Calculated properties

According to r2SCAN, SrAg2Zn2 (I4/mmm) has an interband ε2 (3 eV) of 2.9 and an interband ε2 (5 eV) of 3.9. At the r²SCAN+rVV10 level, monoclinic La4SeSiTe2 (P2/m) shows an interband ε2 (3 eV) of 6.2 and an interband ε2 (5 eV) of 9.0. At the r2SCAN level, rhombohedral P3Sn (R-3m) shows an interband ε2 (0.5 eV) of 6.7, an interband ε2 (0.75 eV) of 9.7, an interband ε2 (1 eV) of 16, an interband ε2 (1.25 eV) of 19, an interband ε2 (1.5 eV) of 11 and an interband ε2 (2 eV) of 11. At the r2SCAN level, hexagonal Hf5Sb3Zn (P63/mcm) shows an interband ε2 (3 eV) of 12 and an interband ε2 (5 eV) of 12. At the r2SCAN level, Ba2CuAu3Sn4 (P-4m2) shows an interband ε2 (0.5 eV) of 49, an interband ε2 (0.75 eV) of 23, an interband ε2 (1 eV) of 18, an interband ε2 (1.25 eV) of 21, an interband ε2 (1.5 eV) of 19 and an interband ε2 (2 eV) of 11. At the r2SCAN level, tetragonal Ag5In2Sn (I4/mmm) shows an interband ε2 (0.5 eV) of 110, an interband ε2 (0.75 eV) of 47, an interband ε2 (1 eV) of 42, an interband ε2 (1.25 eV) of 33, an interband ε2 (1.5 eV) of 27 and an interband ε2 (2 eV) of 18. According to r2SCAN, tetragonal LaNPRu (P4/nmm) has an interband ε2 (3 eV) of 8.7 and an interband ε2 (5 eV) of 8.7. According to r2SCAN, orthorhombic Ge2PtSr (Cmcm) has an interband ε2 (3 eV) of 10 and an interband ε2 (5 eV) of 6.4. According to r2SCAN, tetragonal Au9Zn4 (I4/m) has an interband ε2 (0.5 eV) of 94, an interband ε2 (0.75 eV) of 38, an interband ε2 (1 eV) of 19, an interband ε2 (1.25 eV) of 12, an interband ε2 (1.5 eV) of 8.2 and an interband ε2 (2 eV) of 7.1. According to r2SCAN, orthorhombic Au6Bi5 (Cmmm) has an interband ε2 (0.5 eV) of 108, an interband ε2 (0.75 eV) of 58, an interband ε2 (1 eV) of 41, an interband ε2 (1.25 eV) of 33, an interband ε2 (1.5 eV) of 31 and an interband ε2 (2 eV) of 25. At the r2SCAN level, tetragonal Ir2RhV3 (P4/mmm) shows an interband ε2 (3 eV) of 27 and an interband ε2 (5 eV) of 11. At the r2SCAN level, tetragonal GaMn3 (P4mm) shows an interband ε2 (0.5 eV) of 91, an interband ε2 (0.75 eV) of 52, an interband ε2 (1 eV) of 48, an interband ε2 (1.25 eV) of 32, an interband ε2 (1.5 eV) of 21 and an interband ε2 (2 eV) of 20. At the r2SCAN level, orthorhombic Ge2IrNi (Pmc21) shows an interband ε2 (0.5 eV) of 28, an interband ε2 (0.75 eV) of 20, an interband ε2 (1 eV) of 22, an interband ε2 (1.25 eV) of 30, an interband ε2 (1.5 eV) of 28 and an interband ε2 (2 eV) of 21. At the r²SCAN+rVV10 level, Ti2CBi (Pmmn) shows an interband ε2 (0.5 eV) of 29, an interband ε2 (0.75 eV) of 34, an interband ε2 (1 eV) of 29, an interband ε2 (1.25 eV) of 22, an interband ε2 (1.5 eV) of 20 and an interband ε2 (2 eV) of 16. At the r2SCAN level, hexagonal BaPd3Sn2 (P6mm) shows an interband ε2 (0.5 eV) of 39, an interband ε2 (0.75 eV) of 56, an interband ε2 (1 eV) of 28, an interband ε2 (1.25 eV) of 21, an interband ε2 (1.5 eV) of 14 and an interband ε2 (2 eV) of 13. According to r2SCAN, hexagonal HfNi2P2Y (P63/mmc) has an interband ε2 (0.5 eV) of 24, an interband ε2 (0.75 eV) of 18, an interband ε2 (1 eV) of 14, an interband ε2 (1.25 eV) of 14, an interband ε2 (1.5 eV) of 18 and an interband ε2 (2 eV) of 11. According to r2SCAN, orthorhombic Hf5In6Zr (Immm) has an interband ε2 (3 eV) of 16 and an interband ε2 (5 eV) of 12. At the r2SCAN level, monoclinic C3N2OTi6 (C2/m) shows an interband ε2 (0.5 eV) of 66, an interband ε2 (0.75 eV) of 40, an interband ε2 (1 eV) of 16, an interband ε2 (1.25 eV) of 11, an interband ε2 (1.5 eV) of 8.1 and an interband ε2 (2 eV) of 6.1. According to r2SCAN, orthorhombic N4PtZr6 (Cmcm) has an interband ε2 (0.5 eV) of 86, an interband ε2 (0.75 eV) of 56, an interband ε2 (1 eV) of 36, an interband ε2 (1.25 eV) of 30, an interband ε2 (1.5 eV) of 22 and an interband ε2 (2 eV) of 17. At the r2SCAN level, orthorhombic AlLaZn (Imma) shows an interband ε2 (0.5 eV) of 58, an interband ε2 (0.75 eV) of 50, an interband ε2 (1 eV) of 52, an interband ε2 (1.25 eV) of 46, an interband ε2 (1.5 eV) of 29 and an interband ε2 (2 eV) of 27. According to r2SCAN, orthorhombic B3Mo2NiW (Cmcm) has an interband ε2 (3 eV) of 17 and an interband ε2 (5 eV) of 14. According to r2SCAN, tetragonal Ag2InMg3 (P4/mmm) has an interband ε2 (3 eV) of 6.5 and an interband ε2 (5 eV) of 1.6. According to r2SCAN, hexagonal NRe2 (P63/mmc) has an interband ε2 (0.5 eV) of 18, an interband ε2 (0.75 eV) of 18, an interband ε2 (1 eV) of 21, an interband ε2 (1.25 eV) of 21, an interband ε2 (1.5 eV) of 31 and an interband ε2 (2 eV) of 24. According to r2SCAN, tetragonal Ga4LaY3 (P4/mmm) has an interband ε2 (0.5 eV) of 4.3, an interband ε2 (0.75 eV) of 14, an interband ε2 (1 eV) of 31, an interband ε2 (1.25 eV) of 44, an interband ε2 (1.5 eV) of 39 and an interband ε2 (2 eV) of 30. According to r2SCAN, orthorhombic Mo2SiV (Ama2) has an interband ε2 (0.5 eV) of 56, an interband ε2 (0.75 eV) of 48, an interband ε2 (1 eV) of 51, an interband ε2 (1.25 eV) of 41, an interband ε2 (1.5 eV) of 39 and an interband ε2 (2 eV) of 37. According to r2SCAN, orthorhombic AgGa6Mg5 (Immm) has an interband ε2 (0.5 eV) of 79, an interband ε2 (0.75 eV) of 33, an interband ε2 (1 eV) of 29, an interband ε2 (1.25 eV) of 30, an interband ε2 (1.5 eV) of 17 and an interband ε2 (2 eV) of 17. At the r2SCAN level, orthorhombic Al6CuPd5 (Cmmm) shows an interband ε2 (0.5 eV) of 57, an interband ε2 (0.75 eV) of 26, an interband ε2 (1 eV) of 9.7, an interband ε2 (1.25 eV) of 4.5, an interband ε2 (1.5 eV) of 2.9 and an interband ε2 (2 eV) of 2.4. According to r2SCAN, tetragonal Ga4Sr5Zn (P4/mmm) has an interband ε2 (0.5 eV) of 55, an interband ε2 (0.75 eV) of 32, an interband ε2 (1 eV) of 19, an interband ε2 (1.25 eV) of 18, an interband ε2 (1.5 eV) of 16 and an interband ε2 (2 eV) of 10. According to r²SCAN+rVV10, monoclinic IrTa2Te6 (C2/m) has an interband ε2 (0.5 eV) of 53, an interband ε2 (0.75 eV) of 31, an interband ε2 (1 eV) of 20, an interband ε2 (1.25 eV) of 14, an interband ε2 (1.5 eV) of 11 and an interband ε2 (2 eV) of 6.9. At the r2SCAN level, tetragonal CaGa6 (P4/mmm) shows an interband ε2 (0.5 eV) of 21, an interband ε2 (0.75 eV) of 18, an interband ε2 (1 eV) of 17, an interband ε2 (1.25 eV) of 25, an interband ε2 (1.5 eV) of 41 and an interband ε2 (2 eV) of 34. According to r2SCAN, BaZn2Ga (Amm2) has an interband ε2 (0.5 eV) of 59, an interband ε2 (0.75 eV) of 30, an interband ε2 (1 eV) of 25, an interband ε2 (1.25 eV) of 20, an interband ε2 (1.5 eV) of 21 and an interband ε2 (2 eV) of 18. At the r2SCAN level, orthorhombic AuCa2Ge2Si (Fmmm) shows an interband ε2 (0.5 eV) of 21, an interband ε2 (0.75 eV) of 27, an interband ε2 (1 eV) of 12, an interband ε2 (1.25 eV) of 14, an interband ε2 (1.5 eV) of 13 and an interband ε2 (2 eV) of 15.